Calculated properties

When ordered Mg<sub>0.125</sub>Cd<sub>0.125</sub>Zn<sub>0.75</sub>O (Pm) is calculated with r²SCAN, the mean distance from Mg to its 4 nearest neighbours is 1.976 Å and the mean distance from Cd to its 4 nearest neighbours is 2.163 Å.

When Mg2Zn3O5 (Cm) is calculated with GGA-PBEsol, the mean distance from Mg to its 4 nearest neighbours is 1.969 Å.

When ordered Mg<sub>0.75</sub>Zn<sub>0.25</sub>S<sub>0.75</sub>Se<sub>0.25</sub> (Amm2) is calculated with GGA-PBE, the mean distance from Mg to its 4 nearest neighbours is 2.484 Å.

We ran r²SCAN on ordered AlGaMg<sub>0.5</sub>Zn<sub>0.5</sub>O<sub>4</sub> (Imm2) and found that its mean distance from Mg to its 4 nearest neighbours is 1.957 Å.

We ran r²SCAN on Cd<sub>2</sub>MgZn<sub>3</sub>O<sub>6</sub> (P1) and found that its mean distance from Mg to its 4 nearest neighbours is 1.998 Å.

We ran GGA-PBEsol on Mg2Zn2SSeTe2 (Pm) and found that its mean distance from Mg to its 4 nearest neighbours is 2.630 Å and its mean distance from Zn to its 4 nearest neighbours is 2.534 Å.

When MgSnZn<sub>6</sub>O<sub>8</sub> (Cm) is calculated with r²SCAN, the mean distance from Mg to its 4 nearest neighbours is 1.958 Å and the mean distance from Sn to its 4 nearest neighbours is 2.275 Å.

We ran GGA-PBEsol on Cd2Mg8S8TeSe (Pm) and found that its mean distance from Mg to its 4 nearest neighbours is 2.508 Å.

When Cd<sub>2</sub>Mg<sub>3</sub>ZnO<sub>6</sub> (P1) is calculated with r²SCAN, the mean distance from Mg to its 4 nearest neighbours is 1.986 Å.

When ordered Mg<sub>0.25</sub>Zn<sub>0.75</sub>O (Cm) is calculated with r²SCAN, the mean distance from Mg to its 4 nearest neighbours is 1.963 Å.